With PET-MAD-S 1.6 (machine-learned potential), we obtain for rhombohedral BaCaIr3Rh in R-3m a mean atomic volume of 19.1 Å^3/atom.

Calculations on ullmannite-type IrBiSe (+0.8% strain applied along the [111] axis) with GLLB-SC yield a direction-averaged hole mass mh (harmonic mean) of 0.303 m₀.